Computed values

- RhPtGe2(100) slab (space group Pmn2_1), 9.1 Å thick: GGA-PBEsol work function 4.77 eV
- Fe3Co2Ni3(110) slab (space group P4mm), 3.4 Å thick: GAM work function 4.36 eV
- Ta2CrSe6 (space group C2/m), sheet, 2 layers: MGGAC work function 5.24 eV
- IrRh3(100) slab (space group I4/mmm), 5.7 Å thick: MS-B86bl work function 4.96 eV
- Sc4TiSb5(001) slab (space group I4/mmm), 14.4 Å thick: vdW-DF2 work function 4.41 eV
- LaPd2Ga(10-10) slab (space group P6_3/mmc), 3.8 Å thick: GGA-PBEsol work function 3.25 eV
- Ni2CuIn2(10-10) slab (space group P-3m1), 7.1 Å thick: LDA work function 4.64 eV
- Au4Si (space group C2221), (001) surface, 11.7 Å film: r²SCAN+SOC work function 4.97 eV
- Au3Cu2, (001) surface slab, ~13 Å thick ({111} of the parent tetragonal lattice), outermost Au replaced by Pd: r²SCAN work function 4.59 eV
- AuInSb(110) slab (space group F-43m), 9.4 Å thick: r²SCAN+SOC work function 4.35 eV
- HfZr2Ga2 (space group P4/mbm), (100) surface, 10.8 Å film: v2-sregTM work function 3.83 eV
- ordered Hf0.4Zr0.6C(100) slab (space group C2/m), 19.0 Å thick: r²SCAN work function 3.57 eV
- MgZrAg (space group P4/nmm), (101) surface, 12.6 Å film: r²SCAN work function 3.42 eV
- MgCu2Zn4 (space group R-3m), (10-11) surface, 10.8 Å film: BEEF-vdW (remark: doubtful: the cells may differ in a second way, such as a distortion that only some of them made, so their differences needn't come from the stated change) work function 4.34 eV
- Fe(0001) slab (space group R-3m), 19.3 Å thick: HSE work function 4.70 eV; vs measured: Fe (Im-3m): work function = 4.63 eV (approximate, photoelectric threshold)
- CdSn3Se4(110) slab (space group P4/mmm), 14.7 Å thick: r²SCAN+SOC work function 3.99 eV
- V4C2PS(11-20) slab (space group P-6m2), 6.1 Å thick: r²SCAN work function 5.08 eV
- Nb3CN2(10-10) slab (space group P-62m), 4.4 Å thick: N12 work function 3.42 eV
- IrPtGe2(001) slab (space group P2_1/m), 18.6 Å thick: r²SCAN work function 4.61 eV
- GaB2P2Sb(11-20) slab (space group P3m1), 5.4 Å thick: HLE16 work function 6.08 eV
- YCu2Ga2(100) slab (space group P4/nmm), 8.1 Å thick: LDA work function 4.34 eV
- Sc6RuP2(10-10) slab (space group P-62m), 18.5 Å thick: r²SCAN+rVV10+SOC work function 2.99 eV
- BaPd2Al(100) slab (space group Pmmn), 8.6 Å thick: r²SCAN work function 3.01 eV
- SnTe2 (space group R-3m), 2D sheet, 2-layer: SCAN+rVV10 work function 4.97 eV
- PtAu4Ag (space group Cmc21), (010) surface, 7.4 Å film: r²SCAN (remark: doubtful: the cells may differ in a second way, such as a distortion that only some of them made, so their differences needn't come from the stated change) work function 5.12 eV
- Mg8ScPt6(10-11) slab (space group R-3), 12.3 Å thick: r²SCAN work function 3.66 eV
- PtAg5(110) slab (space group P4/mmm), 8.0 Å thick: rev-vdW-DF2 work function 4.74 eV
- Sr2PtIn6(10-10) slab (space group P-3m1), 11.2 Å thick: GGA-PBEsol work function 3.14 eV
- LaRuFeSi2(100) slab (space group I-4m2), 6.2 Å thick: GGA-PBEsol work function 3.96 eV
- CaPtAl2(11-20) slab (space group R3m), 10.8 Å thick: LDA work function 4.08 eV
- MgYAl4(10-10) slab (space group P-3m1), 14.3 Å thick: GGA-PBEsol work function 3.55 eV
- Zr2Ta2WC5(100) slab (space group C2/m), 4.6 Å thick: GGA-PBEsol work function 4.70 eV